Simulation summary

compound, symmetry, case, method, remark, workfunction [eV]
tungsten dinitride, "P6_422, No. 181", "(11-20) slab, 12.6 Å thick", EV93, -, 4.88
Be2Re, P63/mmc, "(10-10) surface, 11.3 Å film", TASK, -, 4.25
CoPt, -, "(001) surface slab, around 7 angstroms thick, outermost platinum swapped out for palladium", HSE06 hybrid DFT, -, 5.01
Au3GaSn, "P2_1/m, No. 11", "(001) slab, 8.6 Å thick", DFT (PBEsol), -, 4.35
MgYSc, "P4/nmm, No. 129", "(100) slab, 6.7 Å thick", optB88-vdW, -, 2.54
CaRhZn, Pnma, "(010) surface, 8.7 Å film", DFT (PBEsol), -, 3.48
YFe6Si6, P6/mmm, "(10-11) surface, 7.4 Å film", r2SCAN+rVV10, -, 4.70
NpAl4, Imma, "(100) surface, 8.8 Å film", PBEsol+D3(BJ), not the ground state, 3.78
HfPt7, I4/mmm, "(100) surface, 5.9 Å film", r2SCAN meta-GGA, -, 5.25
MgScZr2, -, "(110) surface slab, around 9 angstroms thick, outermost magnesium swapped out for zinc", HISS+SOC, -, 3.26
Au5Zn2Ga2, -, "(001) surface slab, roughly 10 angstroms thick, using the ordered phase's crystallographic axes, outermost gold atoms replaced by copper", BEEF-vdW, -, 4.38
Sc4Pt2CuZn, "R-3m, No. 166", "(11-20) slab, 9.2 Å thick", DFT (PBEsol), -, 3.64
TaNb3C2, "Pmn2_1, No. 31", "(010) slab, 10.9 Å thick", SG4, -, 3.16
Ni4Cu4Zn, I4/mmm, "(001) surface, 5.3 Å film", DFT (PBEsol), -, 5.02
V8Ir, "I4/mmm, No. 139", "(100) slab, 4.4 Å thick", DFT (PBEsol), -, 3.86
Zn3In, -, "(001) surface slab, around 8 angstroms thick, outermost indium swapped out for aluminum", HSE06 hybrid DFT, -, 4.09